Crystal	Symmetry	Theory	Remark	Result
TiFeCoAl	F-43m	r²SCAN with spin–orbit coupling	The undoped crystal's own electrons and holes change the coefficient by 10 μV/K or more up to 10¹⁹ per cm³ at 600 K and up to 10²⁰ at 900 K, and the second set's often at heavier doping and lower temperature too. Those values hang on the gap, and on giving electrons and holes the same relaxation time. HSE06 gives these bands a gap of 1.43 eV	intrinsic Seebeck coefficient at room temperature 99 uV/K; intrinsic Seebeck coefficient at 600 K 53 uV/K; intrinsic Seebeck coefficient at 900 K 34 uV/K
ordered CdTe0.5Se0.5	R3m	HSE06 with spin–orbit coupling	-	intrinsic Seebeck coefficient at 600 K -368 uV/K; intrinsic Seebeck coefficient at 900 K -274 uV/K
wurtzite BAs	P63mc	HSE06 with spin–orbit coupling	-	undoped a-axis Seebeck coefficient at 900 K -329 uV/K; intrinsic Seebeck coefficient along the c axis at 900 K 433 uV/K
Bi2CaTe4	R-3m	HSE06 with spin–orbit coupling	-	intrinsic Seebeck coefficient at room temperature -153 uV/K; intrinsic Seebeck coefficient at 600 K -100 uV/K; intrinsic Seebeck coefficient at 900 K -73 uV/K
InAuTe2	I-42m	HSE06 with spin–orbit coupling	-	undoped a-axis Seebeck coefficient at 900 K -400 uV/K; intrinsic Seebeck coefficient along the c axis at 900 K -595 uV/K
magnesium indium telluride	I-4	r²SCAN with spin–orbit coupling	-	undoped a-axis Seebeck coefficient at 900 K -318 uV/K; intrinsic Seebeck coefficient along the c axis at 900 K 132 uV/K
calcium monophosphide	P-62m	HSE06 with spin–orbit coupling	-	undoped a-axis Seebeck coefficient at 600 K 525 uV/K; undoped a-axis Seebeck coefficient at 900 K 353 uV/K; intrinsic Seebeck coefficient along the c axis at 600 K -537 uV/K; intrinsic Seebeck coefficient along the c axis at 900 K -379 uV/K
SrTeS2	C2/c	HSE06 with spin–orbit coupling	-	undoped thermopower at 900 K with ∇T along the direction of best electrical conduction -580 uV/K; 900 K undoped thermopower along the axis of second-highest σ -610 uV/K; undoped Seebeck coefficient along the third-best conducting direction at 900 K -470 uV/K